1. SrSc2In3 (P4/mmm): r2SCAN+SOC electronic DOS in a window of about ±0.2 eV centered on the Fermi energy 0.669 states/eV per atom
2. NbWS4 (Amm2): rVV10 electronic DOS in a window of about ±0.2 eV centered on the Fermi energy 0.472 states/eV per atom
3. Ta2Se (P4/nmm), uniaxial [110] strain of -1.6%: DFT (LDA) electronic DOS in a window of about ±0.2 eV centered on the Fermi energy 0.678 states/eV per atom
4. Y2ZnNi3 (R-3m): hybrid DFT (HSE06) electronic DOS in a window of about ±0.2 eV centered on the Fermi energy 0.449 states/eV per atom, arithmetic mean of the Voigt and Reuss shear moduli 37.71 GPa, Young's modulus E in the Hill approximation 100.8 GPa, second-order elastic constant C11 172.2 GPa, second-order elastic constant C12 50.51 GPa, second-order elastic constant C13 74.29 GPa
5. Pd4Mo (R-3m), at the lattice parameters of Ta4Mo: LAK electronic DOS in a window of about ±0.2 eV centered on the Fermi energy 0.958 states/eV per atom
6. InGa2AsSb2 (P3m1), -3.6% biaxial strain in the (0001) plane: DFT (r2SCAN) electronic DOS in a window of about ±0.2 eV centered on the Fermi energy 0.068 states/eV per atom, strain energy per atom 28.14 meV/atom, average of the two in-plane principal stresses (tension taken as positive) -4.563 GPa
7. Ta2Hf2GeSi (P4mm): hybrid DFT (HSE06) electronic DOS in a window of about ±0.2 eV centered on the Fermi energy 0.468 states/eV per atom
8. white tin (Sn), uniaxial [001] strain of -0.5%: DFT (r2SCAN) electronic DOS in a window of about ±0.2 eV centered on the Fermi energy 0.444 states/eV per atom, mean magnitude of the group velocity on the Fermi surface 13.29 10⁵ m/s, strain energy per atom 0.187 meV/atom, stress along the uniaxial loading direction (positive for tension) -0.327 GPa